Computed values

## Bi2 Ca1 Te4 (#166)
a fit to the RPA's screening (on r²SCAN's bands) results
screening wavenumber: 1.15 Å⁻¹

## Mo1 Ta3 (#225)
r²SCAN results
current spin polarization (I_maj − I_min)/(I_maj + I_min): 0.00 %
smallest principal value of the plasma frequency tensor: 8.36 eV
plasma frequency maximized over polarization directions: 8.36 eV
resistivity–MFP product: 5.0 10⁻¹⁶ Ω m²
ρ0λ along the optimal transport axis: 5.0 10⁻¹⁶ Ω m²
resistivity–mean free path product along the least favorable axis: 5.0 10⁻¹⁶ Ω m²

## Li1 Na3 O5 W1 (#2), (001) slab
r²SCAN results
surface energy: 0.6 J/m2

## Ag1 Al3 Y2 (#8)
r²SCAN results
mean atomic volume: 21 Å³ per atom

## chalcopyrite MgGeP₂
AMSET without the carriers' screening of phonons (r²SCAN's bands fitted to HSE06's, with spin-orbit coupling) results
polar optical phonon (POP) fraction of intrinsic hole scattering at 300 K: 92 %
ratio of the maximum p-type power factor along the best axis to the worst-axis power factor at the same carrier concentration (AMSET, 300 K): 1.2
doping-optimised p-type AMSET power factor along the most favourable axis at 300 K: 11.0 μW/(cm K²)
AMSET electrical conductivity at 300 K for a hole concentration of 10¹⁹ cm⁻³: 138 S/cm
μp from AMSET at 300 K and 10¹⁹ holes/cm³: 86 cm²/Vs

## Co7 Fe3 (#123), (001) slab
r²SCAN+rVV10 results
surface energy: 3.1 J/m2

## Al1 Ga3 La3 (#12)
r²SCAN+rVV10 results
calculated Eg: 0.0 eV

## Bi1 N1 Sr4 Te1 (#107), (101) slab
r²SCAN+rVV10 results
remark: may be polar
surface energy: 0.8 J/m2

## Ag4GeTe4 (P21/c)
r²SCAN results
mass per unit volume: 6.34 g cm⁻³
E_compound − E_competing phases: 15 meV/atom
cohesive energy: 2.80 eV atom⁻¹

## Br3 Mo1 (#193)
r²SCAN+U+rVV10 results
mass per unit volume: 4.66 g cm⁻³
E_compound − E_competing phases: 31 meV/atom
experimental value: density = 4.89 g/cm³ (hexagonal, 298 K)

## rhombohedral alite (Ca₃SiO₅), (101̄4) slab
r²SCAN results
surface energy: 1.2 J/m2

## Ba4 O10 Zr3 (#139), gap: G0W0, wavelength: 633, height: 127
r²SCAN with the gap of G0W0 from r²SCAN, with independent particles results
n_max at 633 nm: 2.01

## L13 Pt₃Cu
r²SCAN results
calculated Eg: 0.0 eV

## Ba3 Ga1 N3 (#176)
Boltzmann equation in the hybrid HSE06 results
relative weight of the Wigner coherence term in κ_lat at 300 K (BTE with the HSE06 hybrid functional): 10.95 %
HSE06 Boltzmann-transport lattice thermal conductivity anisotropy (highest/lowest direction) at 300 K: 1.86
HSE06 Boltzmann-transport lattice thermal conductivity κl along the poorest-conducting direction at 300 K: 1.71 W/m·K
mean ratio of phonon linewidth to phonon frequency at 300 K from the Boltzmann equation with HSE06 force constants: 3.40 %
orientation-averaged phonon thermal conductivity at 300 K calculated with the HSE06 hybrid functional: 2.2 W/m·K

## famatinite Cu₃SbS₄
r²SCAN, with independent particles results
film extinction coefficient at 365 nm: 1.38
n (film, λ = 365 nm): 2.77

## H2 Na1 P1 (#15)
strained cells' stresses (r²SCAN+rVV10) results
P-wave modulus (AMSET input): 30 GPa